Simulation summary

Compound & Symmetry & Case & Method & Remark & Result \\
\hline
Ca₂AsI & R-3m & mobile electrons & HSE06 + SOC & - & maximum power factor per unit relaxation time (PF/τ) at 300 K 10 ×10¹⁰ W/(m K² s); maximum power factor per unit relaxation time (PF/τ) at 600 K 28 ×10¹⁰ W/(m K² s); maximum power factor per unit relaxation time (PF/τ) at 900 K 49 ×10¹⁰ W/(m K² s) \\
europium(II) iodide & Pnma & - & r²SCAN+rVV10 & - & Eu atomic magnetic moment μ(Eu) 6.94 Bohr magnetons \\
C₆H₈O₄Zn & P-1 & mobile electrons & HSE06 + SOC & - & Seebeck coefficient at 600 K and a carrier concentration of 1e+18 cm⁻³ -756 μV K⁻¹; Seebeck coefficient at 600 K and a carrier concentration of 1e+19 cm⁻³ -558 μV K⁻¹; Seebeck coefficient at 600 K and a carrier concentration of 1e+20 cm⁻³ -360 μV K⁻¹; Seebeck coefficient at 600 K and a carrier concentration of 1e+21 cm⁻³ -168 μV K⁻¹ \\
GdPS4 & I41/acd & at 300 K & r²SCAN & - & phonon frequency at 50% of cumulative κ_lat (grain size 100 nm) 37 cm^-1; phonon frequency at 90% of cumulative κ_lat (grain size 100 nm) 82 cm^-1 \\
WMo₂O₆ & P4₂/mnm & at 300 K & r²SCAN+U & - & cubic anharmonic force as a percentage of the harmonic force at classical thermal displacements 15; 100 × τ_4ph⁻¹/τ_total⁻¹ for heat-carrying modes 3; wave-like tunneling share of κL in percent 1 \\
TlSe-type InGaSe2 & I4/mcm & holes & r²SCAN + SOC & The undoped crystal's own electrons and holes change the coefficient by 10 μV/K or more up to 10²⁰ per cm³ at 300 K, up to 10²⁰ at 600 K and up to 10²⁰ at 900 K, and the second set's often at heavier doping and lower temperature too. Those values hang on the overlap, and on giving electrons and holes the same relaxation time. r2SCAN can close a real gap. HSE06 gives these bands a gap of 0.10 eV & Seebeck coefficient at 300 K and a carrier concentration of 1e+18 cm⁻³ 32 μV K⁻¹; Seebeck coefficient at 300 K and a carrier concentration of 1e+19 cm⁻³ 47 μV K⁻¹; Seebeck coefficient at 300 K and a carrier concentration of 1e+20 cm⁻³ 88 μV K⁻¹; Seebeck coefficient at 300 K and a carrier concentration of 1e+21 cm⁻³ 20 μV K⁻¹ \\
AgSnSbS₄ & Imma & - & r²SCAN & has imaginary modes; may be too low, without LO-TO splitting & highest lattice vibrational frequency 321 cm^-1 \\
Al₅P₃Se₃ & Pmm2 & at 300 K & r²SCAN & - & median phonon MFP for thermal transport 80 nm; median heat-carrier speed 2.6 km/s; thermal-conductivity-weighted median phonon lifetime 31 ps \\
Sr₄Ti₃O₁₀ & I4/mmm & holes & HSE06 + SOC & - & Seebeck coefficient at 900 K and a carrier concentration of 1e+18 cm⁻³ 833 μV K⁻¹; Seebeck coefficient at 900 K and a carrier concentration of 1e+19 cm⁻³ 635 μV K⁻¹; Seebeck coefficient at 900 K and a carrier concentration of 1e+20 cm⁻³ 437 μV K⁻¹; Seebeck coefficient at 900 K and a carrier concentration of 1e+21 cm⁻³ 241 μV K⁻¹ \\
gallium dibromide & Pnna & - & r²SCAN+rVV10 and r²SCAN & - & dimensionless Fröhlich coupling strength for electrons 5.10; electron polaron binding energy Ep 73 meV; polaron mass for electrons 2.7 mₑ; mean longitudinal optical phonon energy 13 meV \\
Ag₂ScInO₄ & P-3m1 & at 300 K & r²SCAN & - & 50% thermal conductivity accumulation frequency 80 cm^-1; 90% thermal conductivity accumulation frequency 208 cm^-1 \\
NbNiTe₅ & Cmcm & - & r²SCAN + SOC & The undoped crystal's own electrons and holes change the coefficient by 10 μV/K or more up to 10²¹ per cm³ at 300 K, up to 10²¹ at 600 K and up to 10²¹ at 900 K, and the second set's often at heavier doping and lower temperature too. Those values, of which some even have their sign reversed, hang on the overlap, and on giving electrons and holes the same relaxation time. r2SCAN can close a real gap. HSE06 gives these bands no gap & undoped electrical conductivity over relaxation time along the a axis at 300 K 270 ×10¹⁸ per Ω m s; undoped electrical conductivity over relaxation time along the a axis at 600 K 270 ×10¹⁸ per Ω m s; undoped electrical conductivity over relaxation time along the a axis at 900 K 270 ×10¹⁸ per Ω m s; undoped conductivity σ along lattice vector b divided by scattering time τ at 300 K 29 ×10¹⁸ per Ω m s; undoped conductivity σ along lattice vector b divided by scattering time τ at 600 K 30 ×10¹⁸ per Ω m s; undoped conductivity σ along lattice vector b divided by scattering time τ at 900 K 31 ×10¹⁸ per Ω m s \\
AgGaSiSe₄ & I-4 & - & r²SCAN+rVV10 & - & average on-site harmonic force constant for silver 54 N/m; average on-site harmonic force constant for gallium 150 N/m; average on-site harmonic force constant for silicon 240 N/m; average on-site harmonic force constant for selenium 140 N/m \\
Li4Be3(PO4)3Br & P-43n & at 600 K & r²SCAN & - & median phonon MFP for thermal transport 52 nm; median heat-carrier speed 3.5 km/s; thermal-conductivity-weighted median phonon lifetime 9.4 ps \\
MgMnO4 & C2221 & - & r²SCAN+U & - & ΔHf -1.74 eV atom⁻¹ \\
PtBe₅ & F-43m & at 300 K & r²SCAN & - & cubic anharmonic force as a percentage of the harmonic force at classical thermal displacements 13; 100 × τ_4ph⁻¹/τ_total⁻¹ for heat-carrying modes 6; wave-like tunneling share of κL in percent 2 \\